Crystal  Space group  Method  Mixing energy relative to HgTe and HgSe in the F-43m structure [meV/atom]
ordered HgTe0.5Se0.5  P-4m2  GGA-PBE  10.88